First-principles data

SrHf(AsO4)2 (space group C2/m), electrons; r2SCAN+SOC; (S²σ/τ)_max at T = 300 K: 10 ×10¹⁰ W/(m K² s); (S²σ/τ)_max at T = 600 K: 22 ×10¹⁰ W/(m K² s); (S²σ/τ)_max at T = 900 K: 33 ×10¹⁰ W/(m K² s)
weberite-type Sm3TaO7 (space group Cmcm, orthorhombic); r²SCAN (remark: has imaginary modes; without LO-TO splitting); highest-frequency Γ mode without LO–TO splitting: 853 1/cm
Te2Se (space group R3m); r2SCAN+rVV10 and r2SCAN; hole Fröhlich coupling constant: 0.572; h⁺ polaron binding energy: 11 meV; hole-polaron mass m_pol: 0.39 m0; effective longitudinal optical phonon frequency: 18 meV
ordered CdTe0.5Se0.5 (space group R3m, rhombohedral), at 300 K; r2SCAN+rVV10; upper cut-off frequency enclosing 50% of the integrated spectral thermal conductivity κ(ω): 25 1/cm; upper cut-off frequency enclosing 90% of the integrated spectral thermal conductivity κ(ω): 67 1/cm